We ran r²SCAN on diffusion of interstitial tantalum in NiSi$_{2}$ (nickel disilicide) in Fm-3m and found that its Bader charge on Ta at the saddle point is 0.99 e, its m_Ta at the TS is 0 Bohr magnetons, its transition-state relaxation volume is 27.0 Å3, its closest Ta-Ni contact in the saddle-point configuration is 2.30 angstrom and its closest Ta-Si contact in the saddle-point configuration is 2.46 angstrom.
We ran r²SCAN on r²SCAN+rVV10 geometries on a Ta atom (bonded to 5 N, and to O of the surface) of intact adsorbed Ta(NMe2)5 on bare monoclinic ZrO2(-111) (coverage 0.75 per nm²) (remark: partly dissociated, with a bond stretched by over 18%) and found that its ground-state QTAIM charge of Ta is 2.66 e, its Bader atomic charge q(Ta) in the core-hole final state, hole charge counted is 2.38 e and its Bader electrons gained by the adsorbate upon core-hole creation (overestimates the charge transfer) is 0.28.
We ran r²SCAN on r²SCAN+rVV10 geometries on a Ta atom (in Cl4Ta; bonded to 4 Cl, and to 2 O of the surface) of reacted TaCl5 (split into Cl4Ta (on In and O) and Cl (on In)) on clean bixbyite In$_{2}$O$_{3}$(111) surface (surface coverage 0.56 nm⁻²) (remark: other products may be lower) and found that its ground-state QTAIM charge of Ta is 2.62 e, its Bader atomic charge q(Ta) in the core-hole final state, hole charge counted is 2.41 e and its Bader electrons gained by the adsorbate upon core-hole creation (overestimates the charge transfer) is 0.58.
When a Ta atom (bonded to 1 O at 2.07 Å, 5 N at 2.16 to 2.33 Å and 1 Ta at 2.84 Å; bonded to the added O; 1.7 Å into the electrode from the electrode's outer plane) at interstitial O (3.2 Å into the electrode from the electrode's outer plane) in a stack of metal-insulator-metal stack (amorphous HfO$_{2}$, TaN(001) electrodes, O excess of 4.8 atoms/nm²) is calculated with r²SCAN (remark: one small model of the interface; the stack has a lower, rebuilt form; includes a wider rearrangement of the stack), the ground-state QTAIM charge of Ta is 1.90 e.